First-principles data

Crystal, Theory, Remark, Result
Nb substituting for W in an isolated 2H-WS2 monolayer biaxially stretched by 2%, DFT-HSE06, "a lower bound, as the guest's own compounds aren't counted; not checked against measurements", "formation energy of the neutral defect under W-rich conditions, with μ_Nb referenced to bcc Nb -0.88 eV; formation energy of the neutral defect under S-rich conditions, with μ_Nb referenced to bcc Nb -3.58 eV"
substitutional Mo on the W site in freestanding 2H-WSe2 monolayer, rev-vdW-DF2, not checked against measurements, neutral formation energy from bcc Mo and bcc W -0.38 eV
La on Mo's site in free-standing monolayer 2H-MoS2, rev-vdW-DF2, "a lower bound, as the guest's own compounds aren't counted; not checked against measurements", "formation energy when neutral (Mo-rich, with La from double-hcp La) 2.56 eV; formation energy when neutral (S-rich, with La from double-hcp La) -0.11 eV"